Q: What does HSE06 give for N on O's site next to a vacancy of O in cubic Sc2O3 in Ia-3 (in its lowest form at each charge) (remark: not checked against measurements)?
A: The change in defect formation energy at -1.5% volumetric strain under hydrostatic deformation, charge state +1, Fermi level at the VBM is 61 meV, the change in defect formation energy at +1.5% volumetric strain under hydrostatic deformation, charge state +1, Fermi level at the VBM is -67 meV, the ΔEf at -2% biaxial strain in the (001) plane, lowest-energy defect orientation, q = +1, EF = E_VBM is 49 meV, the ΔEf at +2% biaxial strain in the (001) plane, lowest-energy defect orientation, q = +1, EF = E_VBM is -67 meV, the formation energy at -1% strain under [110] uniaxial stress relative to the unstrained crystal, charge state +1, energetically most favourable orientation, Fermi level at the valence band maximum is -22 meV and the formation energy at +1% strain under [110] uniaxial stress relative to the unstrained crystal, charge state +1, energetically most favourable orientation, Fermi level at the valence band maximum is -30 meV.

Q: What does RPBE on r²SCAN+rVV10 geometries give for single Cd atom on freestanding 1T-SnS2 monolayer with two S vacancies at nearest sites on opposite faces (remark: not checked against measurements)?
A: The energy barrier for passing through the monolayer from the landing site is 0.69 eV.

Task: estimate the HSE06 result for the (F_O + Lu_Hf) complex in monoclinic hafnium dioxide (at the O site with 3 Hf neighbors (average distance 2.08 Å), spin moment 1 μB in the +1 charge state and 0 μB in the 0 charge state) (remark: such energies were too low in their lab check).
Answer: vertical transition energy for radiative electron capture, initial charge state +1 4.17 eV

Task: estimate the r2SCAN result for Mo5Si3 in I4/mcm (W5Si3-type structure, in tension along [110], other stresses relaxed).
Answer: transverse strain along [001] at 1% tensile strain -0.3 %, transverse strain along [001] at 2.5% tensile strain -0.6 %, transverse strain along [001] at 5% tensile strain -1.2 %, transverse strain along [001] at 7.5% tensile strain -1.8 % and transverse strain along [001] at 10% tensile strain -2.3 %

Q: What does r²SCAN on r²SCAN+rVV10 geometries give for a Co atom (in C6H5CoO; bonded to 6 C, and to 3 Al of the surface) of the adsorbed product of the step CoCp(CO)2 → Co(C5H5)(CO)* + CO* on bare Al(111) (coverage 0.91 per nm²) (remark: the product may have lower forms)?
A: The ground-state partial charge on Co from Bader analysis is -0.47 e, the net Bader charge of the core-ionized cobalt atom, core-hole charge included is -0.19 e and the increase in the adsorbate's Bader electron population with the core hole (an overestimate of the charge transfer) is 0.64.

Q: What does rev-vdW-DF2//r²SCAN+rVV10 give for the reaction Hf* + 4 F* + 2 C2H6(g) → Hf vacancy + HfF2(C2H5)2(g) + 2 HF(g) at a top Hf atom (originally bonded to 6 F) on amorphous HfOF2 (1.39 nm² cell) (remark: r2SCAN+rVV10 missed its lab check on which materials etch; one site of one small amorphous model)?
A: The overall reaction energy per atom removed is 6.97 eV.

Task: estimate the transition-state theory with Eckart tunneling on r²SCAN-D4//ωB97X-D3(BJ) result for the gas-phase reaction MoCl5 + SiH3OH → Mo(OSiH3)Cl4 + HCl (second reactant: a molecular model of a lone silanol, in its smallest model; surface modeled: silica) (remark: not checked against measurements).
Answer: log10 of the bimolecular rate constant in cm³/(molecule·s) at 100 °C (high-pressure limit) -15.3, log10 of the bimolecular rate constant in cm³/(molecule·s) at 200 °C (high-pressure limit) -15.2, log10 of the bimolecular rate constant in cm³/(molecule·s) at 300 °C (high-pressure limit) -15.1 and log10 of the bimolecular rate constant in cm³/(molecule·s) at 400 °C (high-pressure limit) -15.0

Q: What does LDA give for wurtzite GaN with In on 8.33% of the cation sites ((0001) film at -2% biaxial strain, one quasi-random Ga44In4N48 cell, uniform polarization reversal through the layered hexagonal structure) (remark: not checked against measurements)?
A: The polarisation switching barrier is 666.0 meV per formula unit, the energy of the switched state referenced to the as-built state, dopants staying on the same sites is 0.0 meV per formula unit and the half of the polarisation reversal 2P_s along the c-axis is 142.6 μC/cm².

Q: What does BEEF-vdW on rescaled rev-vdW-DF2 geometries give for carbon ingress at the Si/Ti-terminated (0001) face of Ti5Si3 (2.1 C nm⁻², initial state: lowest-energy site ≤ 2.15 Å deep, final state: lowest-energy site 2.15–4.3 Å deep) (remark: not checked against measurements)?
A: The ZPE-uncorrected overall barrier is 3.58 eV.

Q: What does optB88-vdW on rev-vdW-DF2 geometries give for an ordered monolayer of the sulfonic acid C8H18O3S (R-SO3H → RSO3* + ½ H2, R = octyl) on pristine (100) face of TiN (coverage 4.48 molecules nm⁻², 2 per surface cell) (remark: not checked against measurements)?
A: The reaction energy per molecule relative to the uncoated surface and gas-phase molecules (negative = favorable) is -3.69 eV.

Q: What does rev-vdW-DF2 give for an ordered monolayer of the phosphonic acid C18H39O3P (R-PO(OH)2 → RPO3* + H2, R = octadecyl) on unmodified cobalt (0001) (coverage 4.76 molecules nm⁻², 1 per surface cell) (remark: not checked against measurements; uncertain by about 0.2 μB)?
A: The m_spin(coated FM slab) − m_spin(uncoated FM slab) is 0.7 μB per molecule.

Task: estimate the PBEsol result for Sr+Zr co-substituted AlN in the zinc blende structure (cation site fractions: Sr 8.33%, Zr 8.33%) (zero stress, one Al40Sr4Zr4N48 special quasirandom structure (SQS)) (remark: not checked against measurements).
Answer: lattice constant a 4.511 Å